First-principles data

DFT-PBEsol predicts that a perovskite cell of 8 SrHfO3 units with 6 of its strontium atoms replaced by calcium (one quasi-random cell, stress-free, space group P21/m, pseudocubic axes a ≤ b ≤ c) (remark: not checked against measurements) has a cell parameter a of 3.995 Å, a lattice parameter b of 4.000 Å, a cell parameter along the c axis of 4.008 Å, a V/Z of 64.02 Å^3, an average cation–anion–cation bond angle between linked octahedra of 148.2 degrees and a largest cell-angle deviation Δθ_max from 90° of 1.5 degrees.
scalar-relativistic Hartree-Fock gives a two-atom system of uncharged O and Cl in free space (lowest electronic state found, head-on collision, by centre-of-mass energy) (remark: not checked against measurements) a r_min at 1 eV of 1.341 Å, a r_min at 3 eV of 1.244 Å, a r_min at 10 eV of 1.096 Å, a r_min at 30 eV of 0.936 Å, a r_min at 100 eV of 0.743 Å and a r_min at 300 eV of 0.545 Å.
optB88-vdW//rev-vdW-DF2 predicts that CH2C(CH)OH* → CH2C(CH)O* + H* on Ru(0001) (remark: not checked against measurements) has a ΔE_rxn (species adsorbed separately) of -0.28 eV.
LAK on r2SCAN geometries gives an O atom (bonded to 2 In and 1 Ga; 3.01 Å from the defect) at an O vacancy (charge 0; the missing O was bonded to 1 In and 2 Ga; nearest metals Ga at 1.5 Å, In at 1.9 Å, Ga at 2.4 Å, Ga at 2.7 Å and Ga at 3.5 Å) in amorphous In-Ga-O with In:Ga = 3:1 (remark: such values missed their lab check; a learned potential made the glass) a ¹⁷O QCC (C_Q) of 4.44 MHz.
rev-vdW-DF2 predicts that Al–amidinate cleavage on Al/Co-terminated CoAl(110) (Al(CH3CH(CH2)CH3)2(Me-amd)* → Al(CH3CH(CH2)CH3)2* + Me-amd*) (Me-amd: N,N'-dimethylacetamidinate) (remark: this method missed its lab check) has a transition-state energy relative to the gas-phase reactant of -1.98 eV.
transition-state theory on optB88-vdW//r2SCAN+rVV10 gives MoO2Cl2 adsorbed on a full inhibitor layer of aniline (bound by aniline + OH* → C6H6N* + H2O; 2.3 per nm²), less one molecule per cell, on hydroxylated m-ZrO2(-111) with 4.5 bridging OH/nm² (1.33 nm² cell, gas at 10 Pa) (remark: not checked against measurements; with estimated vibrations) a log10 of the equilibrium fractional coverage by the intact molecule at 400 °C, ignoring reactions of -0.2.
r2SCAN-D4//ωB97X-D3(BJ) predicts that the gas-phase dissociative ionization e⁻ + MeN=CH2 → CH3NCH⁺ + H + 2 e⁻ (parent molecule: N-methylmethanimine) has a thermodynamic threshold energy at 0 K of 10.39 eV.
DFT-r2SCAN gives a (10-10)-oriented surface of tungsten carbide (WC) in P-6m2 (WC-type structure, 17.7 Å slab, relaxed in the 1×1 cell, cut between atomic planes 1.68 Å apart, with C outermost on one side and W on the other, on the side cut with C outermost, for the outermost C atom) a z − z_bulk (z along the outward surface normal) of -0.21 Å, a displacement parallel to the surface from the ideal bulk site of 0.00 Å, a partial charge from Bader analysis of -1.22 e and a shortest C-W interatomic distance of 2.12 Å.